amorphous In-Ga-Zn-O (In:Ga:Zn = 1:1:4), O atom (bonded to 1 Ga and 2 Zn; 3.13 Å from the defect) at interstitial H (charge -1; as H on metal; nearest metals Zn at 1.7 Å, Zn at 1.8 Å, Zn at 2.4 Å, Zn at 2.6 Å and Zn at 2.6 Å)
functional: HSE06 on r²SCAN geometries
remark: such values missed their lab check; a learned potential made the glass; usually not the lowest form at this charge
¹⁷O NMR quadrupolar coupling parameter C_Q: 4.92 MHz

4H-SiC, N_C-O_C pair, ground-state configuration in each charge state
functional: DFT-HSE06
remark: its two charges lie on unlike sites or axes; not checked against measurements
(+1/-1) charge transition level above the VBM at -1.5% hydrostatic volume change: 2.898 eV
(+1/-1) charge transition level above the VBM at +1.5% hydrostatic volume change: 2.811 eV
(+1/-1) charge transition level above the VBM at -2% biaxial strain in the (001) plane: 2.957 eV
(+1/-1) charge transition level above the VBM at +2% biaxial strain in the (001) plane: 2.496 eV
Fermi level above EV at which the stable charge state changes between +1 and -1, for the lowest-energy defect orientation at -1% strain under uniaxial stress along [100]: 2.853 eV
Fermi level above EV at which the stable charge state changes between +1 and -1, for the lowest-energy defect orientation at +1% strain under uniaxial stress along [100]: 2.824 eV

CaPt5 (space group P6/mmm), (10-10) top surface, current in that plane and perpendicular to [0001], single crystal with fully diffuse surfaces
functional: r²SCAN + a Boltzmann size-effect model
remark: not checked against measurements; its bulk resistivity comes from a calculation that missed its lab check
ρ(295 K) of a square wire, w = h = 5 nm: 43.4 μΩ·cm
ρ(295 K) of a square wire, w = h = 10 nm: 32.0 μΩ·cm
ρ(295 K) of a square wire, w = h = 20 nm: 26.1 μΩ·cm

gas-phase reaction between RuO4 and Si2H6 yielding the addition product RuO2(SiH3O)2
functional: ωB97M-V//ωB97X-D3(BJ)
remark: not checked against measurements
heat of reaction ΔH at 298 K: -444.0 kJ mol⁻¹
Gibbs free energy of reaction at 100 °C and 1 bar: -396.0 kJ mol⁻¹
Gibbs free energy of reaction at 200 °C and 1 bar: -381.8 kJ mol⁻¹
Gibbs free energy of reaction at 300 °C and 1 bar: -367.6 kJ mol⁻¹
Gibbs free energy of reaction at 400 °C and 1 bar: -353.3 kJ mol⁻¹

amorphous silicon nitride with 20 at.% incorporated H (SiN:H, simulated as Si44N62H26), reaction Si-H + HF → Si-F + H2 of one molecule with one Si-H bond, at one 1.48 Å bond picked for a low transition state, with the attacked Si bonded to H at 1.48, N at 1.69, N at 1.72 and N at 1.78 Å, and the leaving H to 1 Si, with the molecule beside it, before it reacts
functional: r²SCAN+rVV10
remark: the glass is a bond-switching model
Si···H separation of the attacked centre and the leaving atom: 1.48 Å
d(Si–F) between the attacked atom and the F from the molecule: 5.08 Å
distance d(F–H) between the molecule's F and the H being transferred: 1.01 Å
d(H_leaving–H_transferred): 3.84 Å

sinoite (Si2N2O), F_O-H_i pair, charge -1, spin 1/2, about Cs symmetry, nucleus: Si with 1 O at 1.64 Å and 3 N at 1.72 to 1.73 Å, 3.07 Å from the atom with the most spin, mean of 2 alike
functional: DFT-HSE06
remark: this charge is never the stable one; the isotropic part lacks core polarization
²⁹Si HFC Axx (principal value of smallest magnitude): -20.4 MHz
²⁹Si hyperfine parameter A2 (principal values ordered by magnitude): -20.7 MHz
²⁹Si A-tensor eigenvalue of greatest magnitude: -24.5 MHz

amorphous In-Ga-Zn-O (In:Ga:Zn = 1:1:2), In atom (bonded to 6 O; to 5 O without the defect; 2.76 Å from the defect) at an O vacancy holding two H (charge +2; as one H on metal and a hydroxyl; the missing O was bonded to 2 In and 2 Zn; nearest metals In at 2.0 Å, Zn at 2.5 Å, In at 2.8 Å, Zn at 3.1 Å and Zn at 3.5 Å)
functional: HSE06 on r²SCAN geometries
remark: such values missed their lab check, which had only other elements; a learned potential made the glass
¹¹⁵In C_Q: 268 MHz

amorphous In-Ga-Zn-O (In:Ga:Zn = 2:1:1), Ga atom (bonded to 4 O at 1.81 to 1.88 Å), non-defective cell, melt-quench realization 1
functional: r²SCAN with semicore states
remark: such values missed their lab check; a learned potential made the glass
nuclear quadrupole coupling constant C_Q of ⁷¹Ga: 12.3 MHz

rutile TiO2 with 2 Al_Ti and 1 V_O per 8-f.u. cell, epitaxial (001) film at a biaxial strain of +2%, most stable of the arrangements tested, Cm phase, in the ideal rutile frame with a ≤ b
functional: DFT (LDA)
remark: the same calculation in r2SCAN+rVV10 missed its lab check; r2SCAN+rVV10 missed a lab check of how strain shifts anatase's soft mode; undoped rutile TiO2 comes out much too soft
soft-mode frequency (E ∥ a): 265 cm^-1
soft-mode frequency along the b axis: 265 cm^-1
soft-mode wavenumber along c: 134 cm^-1
ratio of the soft-mode dielectric strength to the ionic permittivity along a: 0.15
ratio of the soft-mode dielectric strength to the ionic permittivity along b: 0.15
soft-mode fraction of the ionic dielectric constant along c: 0.35

H–K pair (neutral atoms, isolated), most stable electronic state found, E = 0 for the dissociated atoms
functional: scalar-relativistic PBE0
remark: not checked against measurements
interaction energy ΔE_int at 0.6 Å: 42.72 eV
interaction energy ΔE_int at 0.7 Å: 26.64 eV
interaction energy ΔE_int at 0.8 Å: 17.60 eV
interaction energy ΔE_int at 0.9 Å: 12.26 eV
interaction energy ΔE_int at 1 Å: 8.529 eV
interaction energy ΔE_int at 1.1 Å: 5.847 eV

amorphous InGaZnO4 (cooled at 270 K/ps), O atom (bonded to 2 In and 1 Ga; 3.45 Å from the defect) at interstitial H (charge +1; as a hydroxyl; nearest metals Zn at 2.6 Å, In at 2.6 Å, In at 2.7 Å, Ga at 3.4 Å and Ga at 3.4 Å)
functional: DFT-r2SCAN
remark: not checked against measurements; a learned potential made the glass; without the cell's charged background, about 0.2 eV higher per unit of positive charge; with the core hole its sign may differ
initial-state O 1s core-level binding energy shift relative to the O average in the defect-free film: 0.59 eV
initial-state ΔBE(O 1s) vs. the same atom without the defect: 0.13 eV

an isolated pair of neutral Se and Pb atoms, lowest electronic state found, relative to the separate atoms
functional: scalar-relativistic MP2
remark: not checked against measurements; lacks spin-orbit coupling, which matters here
interaction energy ΔE_int at 1.1 Å: 150.9 eV
interaction energy ΔE_int at 1.2 Å: 96.45 eV
interaction energy ΔE_int at 1.3 Å: 61.99 eV
interaction energy ΔE_int at 1.4 Å: 39.55 eV
interaction energy ΔE_int at 1.5 Å: 24.60 eV
interaction energy ΔE_int at 1.6 Å: 14.49 eV